Compound; Space group; System; Functional; Remark; Result
(10-10)-oriented BeZn₂STe₂ surface; P6₃mc; 6.9 Å thick film; HSE12+SOC; -; calculated electronic band gap 2.66 eV
Ca₂Ru₂O₇; I4₁/amd; substitutional Gd on the Ca site (Gd_Ca), 1/8 substitution; r2SCAN meta-GGA; doubtful: the cell isn't fully relaxed; substitution energy -5.71 eV